First-principles data

the reactant complex of the gas-phase protolysis IrCl3 + N2H4 → Ir(NH2NH)Cl2 + HCl, triplet / ωB97X-D3(BJ) / scissile Ir–Cl bond distance 2.26 Å / Mayer bond order (MBO) of the Ir–Cl bond cleaved during the reaction 0.92 / scissile H–N bond distance 1.02 Å / Mayer bond order (MBO) of the H–N bond cleaved during the reaction 0.94 / Ir–N separation for the bond created by the reaction 2.07 Å / Ir–N Mayer BO (bond made in the reaction) 0.68
protolytic cleavage of a ligand from IrCl₃ by HN(CH₃)₂ yielding Ir(N(CH₃)₂)Cl₂ and HCl in the gas phase / ωB97X-D3(BJ) / length of the reacting Ir–Cl bond in the first reactant 2.18 Å / MBO of the reacting Ir–Cl bond in reactant 1 1.14 / Hirshfeld atomic charge on iridium in reactant 1 0.28 e / second reactant's reacting H–N bond length 1.01 Å / Mayer bond order (MBO) of the reactive H–N bond in the second reactant 0.98
IrCl₃···SiCl₃ pre-reaction complex for gas-phase abstraction leading to IrCl₂ + SiCl₄, quartet / ωB97X-D3(BJ) / scissile Ir–Cl bond distance 2.22 Å / Mayer bond order (MBO) of the Ir–Cl bond cleaved during the reaction 1.05 / Si–Cl separation for the bond created by the reaction 3.30 Å / Si–Cl Mayer BO (bond made in the reaction) 0.10